Computed values

| compound | symmetry | case | theory | remark | result |
|---|---|---|---|---|---|
| electron-induced heterolytic cleavage CoOBr → CoBr⁺ + O⁻ in the gas phase | - | - | CCSD(T)//ωB97X-D3(BJ) | not checked against measurements | thermochemical threshold Eth(0 K) 11.57 eV |
| polar orthorhombic (Pca21) ZrO2 with Ti on 3.12% of the cation sites | - | stress-free, Zr31TiO64 SQS supercell, one configuration | r2SCAN+rVV10 | not checked against measurements | lattice parameter a 5.267 angstrom; b-axis lattice constant 5.050 angstrom; c-axis length 5.075 angstrom |
| amorphous Al2O3 with 7.2 OH/nm² | - | reaction O-H* + SiH3Me → O-SiH2Me* + H2 (SiH3Me = methylsilane), A = 1.11 nm² per cell | HSE06-D3(BJ)//r2SCAN+rVV10 | r2SCAN+rVV10 missed its lab check on barriers; a higher saddle may lie on the way; includes a surface proton's move; one patch of a glass that a learned potential made; other bonds change too; the slab has a lower form | activation energy from the adsorbed state 0.79 eV |
| Σ7 (321)[-111] symmetric tilt grain boundary in bcc Mo | - | - | GGA-PBEsol | not checked against measurements | work of separation, W_sep 4.79 J m⁻² |
| fragmentation of gaseous Cd(OH)2 into Cd(OH) and OH⁻ upon electron capture | - | - | CCSD(T)//ωB97X-D3(BJ) | not checked against measurements | thermochemical threshold Eth(0 K) 1.75 eV |
| cyclo[CH2CH2CH2CH2CH2] in the adsorbed state on the silicon-terminated (10-11) facet of the hexagonal polymorph of MoSi2 | - | - | rev-vdW-DF2 | this method missed its lab check on binding energies | Gibbs free energy change on adsorption (harmonic) at 200 °C and 10 Pa 0.71 eV; Gibbs free energy change on adsorption (harmonic) at 300 °C and 10 Pa 0.94 eV; Gibbs free energy change on adsorption (harmonic) at 400 °C and 10 Pa 1.17 eV |
| InGaZnO4 in a low-density amorphous state at 5.53 g/cm³ | - | H atom (neighbours Zn at 1.69 Å (which has 3 O), In at 2.21 Å (5 O); nearest O at 2.69 and 2.71 Å) at an O vacancy holding one H (charge 0; as H on metal; the missing O was bonded to 1 In, 1 Ga and 1 Zn; nearest metals Zn at 1.8 Å, In at 2.4 Å, Ga at 2.8 Å, In at 3.2 Å and Zn at 3.4 Å) | r2SCAN meta-GGA | a learned potential made the glass; it may ionize in a larger cell; this form is never the stable one in HSE06 | s-like net spin within the atom's PAW radius 0.008 electrons |
| Al(CH3)2 on the Al-terminated (001) surface of θ-phase CuAl2 | - | - | optB88-vdW//rev-vdW-DF2 | the same calculation in rev-vdW-DF2 missed its lab check | energy of formation from Al(s), CH4(g) and H2(g) 0.66 eV |
| NiCl2(10-14) with one added NiCl2 unit | - | added Ni atom (originally bonded to 4 Cl) carrying 1 acac (the surface has 1 Cl fewer), 1.44 nm² cell | r2SCAN+rVV10 | - | QTAIM charge of the Ni atom 1.20 e; sum of the Bader charges of the ligands -0.56 e; outward displacement of the Ni atom 0.63 angstrom; minimum bond length of the Ni atom to the surface 2.24 angstrom; number of remaining Ni–surface bonds 2 |
| amorphous In-Zn oxide (In:Zn = 1:1) | - | In atom (bonded to 6 O; 3.43 Å from the defect) at interstitial H (charge -1; as a hydroxyl; nearest metals In at 2.7 Å, In at 2.7 Å, In at 2.9 Å, In at 3.1 Å and Zn at 3.1 Å) | r2SCAN meta-GGA | not checked against measurements; a learned potential made the glass; it may ionize in a larger cell; metals trap two of the electrons, and in HSE06 such forms are almost never as stable as charge +1; includes a lasting rearrangement of the glass; without the cell's charged background, about 0.2 eV higher per unit of positive charge; with the core hole its sign may differ | In 1s XPS binding energy shift (initial-state approximation) referenced to the mean of all In sites in the defect-free film -0.48 eV; initial-state indium 1s core-electron binding energy minus that of the same atom without the defect -0.10 eV |
| amorphous InGaZnO_x (In/Ga/Zn molar ratio 3/2/1) | - | O atom (neighbours Ga at 1.87 Å (which has 3 O), In at 2.06 Å (6 O), In at 2.11 Å (6 O); 3.18 Å from the defect) at an O vacancy holding one H (charge -1; as H on metal; the missing O was bonded to 3 In and 1 Ga; nearest metals Ga at 1.6 Å, In at 1.7 Å, In at 2.3 Å, In at 2.5 Å and Ga at 3.7 Å) | r2SCAN meta-GGA | such values missed their lab check; a learned potential made the glass; it may ionize in a larger cell; metals trap two of the electrons, and in HSE06 such forms are almost never as stable as charge +1 | electric quadrupole coupling constant C_Q of the O-17 nucleus 4.62 MHz; electric-field-gradient (EFG) asymmetry η 0.22 |
| iPrOH adsorbed on bare TiN(111), ending in Ti | - | coverage 1.08 per nm², reacted: split into C3H7O (on Ti) and H (on Ti), 1 O-H bond opened | vdW-DF2 | the same calculation in r2SCAN+rVV10 missed its lab check; other products may be lower | adsorption energy with surface reaction, referenced to the gas-phase molecule (exothermic negative) -4.27 eV |
| copper (110) surface, bare before adsorption, with 11.2 × 10¹⁴ Cl atoms/cm² adsorbed | - | surface area of 0.72 nm² per cell | r2SCAN+rVV10 | a rebuilt layer, which a real surface needn't reach | mean Bader charge of added Cl bonded to 3 Cu -0.53 e; r(Cl-Cu), average bond length for added Cl atoms bonded to 3 Cu 2.331 angstrom |
| amorphous InGaZnO_x (In/Ga/Zn molar ratio 2/1/2) | - | 18 non-hydroxyl O atoms (those within 4 Å of the defect) at an O vacancy holding two H (charge +2; as one H on metal and a hydroxyl; the missing O was bonded to 1 In, 1 Ga and 2 Zn; nearest metals Zn at 1.8 Å, Zn at 2.0 Å, Ga at 2.2 Å, In at 2.9 Å and Zn at 3.3 Å) | r2SCAN meta-GGA | not checked against measurements; a learned potential made the glass; without the cell's charged background, about 0.2 eV higher per unit of positive charge | site-averaged initial-state O 1s CLBE shift relative to the same sites without the defect 0.17 eV |
| w-Ga0.75Sc0.25N:Gd with Gd at 12.5% of cation sites | - | stress-free, Ga30Sc12Gd6N48 SQS supercell, one configuration | r2SCAN meta-GGA | not checked against measurements | kt2 (electromechanical coupling) 12.7 % |
| HfC | Fm-3m | Cu migration by the vacancy mechanism, on Hf's site, paired with a vacancy of Hf | PBEsol on r2SCAN geometries | the same calculation in r2SCAN missed its lab check; a lower path may be missing | Q at fixed vacancy concentration 2.06 eV |